[r2SCAN+rVV10 with HSE06 band edges] cubic Pt(100)/monoclinic NdS₂(010), fit 3 (remark: this method failed a lab check: a barrier's change between two metals on one substrate; 4f levels left out): electron barrier height = 0.0754 eV, hole barrier height = 0.941 eV